DFT results

The etch step (*O)3SiF + NH3(g) → (*O)2SiF(NH2) + *OH (NH3 breaking the Si-O back bond) on noncrystalline SiO2 surface with 4.1 OH per 100 Å² (at the Si that starts bonded to F at 1.58, O at 1.60, O at 1.61 and O at 1.63 Å, whose 1.61 Å bond breaks, 1.45 nm² cell) was studied in transition-state theory on HSE06-D3(BJ)//r²SCAN+rVV10 with a ωB97M-V cluster correction (remark: r2SCAN+rVV10 missed its lab check on barriers; a higher saddle may lie on the way; one patch of a glass that a learned potential made; one site of one small amorphous model; the reference surface relaxed to a lower form; the surface is metastable, as it has a lower form), where its log₁₀[r(1 Torr, 25 °C)/s⁻¹] for reaction from the gas phase (r per free site) equals -6.8, its log₁₀[r(1 Torr, 250 °C)/s⁻¹] for reaction from the gas phase (r per free site) equals -3.2, its log₁₀[r(1 Torr, 600 °C)/s⁻¹] for reaction from the gas phase (r per free site) equals -1.2, its base-10 logarithm of the first-order rate constant in s⁻¹ for reaction of the adsorbed reactant at 25 °C equals -6.2, its base-10 logarithm of the first-order rate constant in s⁻¹ for reaction of the adsorbed reactant at 250 °C equals 1.5 and its base-10 logarithm of the first-order rate constant in s⁻¹ for reaction of the adsorbed reactant at 600 °C equals 5.5.